Computed values

| Crystal | Space group | Functional | Formation energy [eV/atom] |
|---|---|---|---|
| K2SrPbO4 | P2/m | r²SCAN | -1.78 |
| La6InGa2 | Immm | r²SCAN | -0.47 |
| La2Co2Ge2C | C2/m | r²SCAN | -0.57 |
| KCr2TiO8 | C2/m, #12 | r²SCAN+U | -2.19 |
| AgVO2F2 | P2_1/m, #11 | r²SCAN | -2.20 |
| CsRbCa2Sb2 | P4mm, #99 | r²SCAN+rVV10 | -1.01 |
| Pd5AuIn6 | Cmmm, #65 | r²SCAN | -0.49 |
| BaAu4 | C2/m | r²SCAN | -0.51 |
| LuIn2Sn | P4/mmm | r²SCAN | -0.38 |
| CoZn15 | P-6m2, #187 | r²SCAN | -0.01 |
| Ca9Bi3N2 | P-3m1, #164 | r²SCAN+rVV10 | -1.06 |
| Ca2Rh4AgSb3 | P-4m2 | r²SCAN | -0.64 |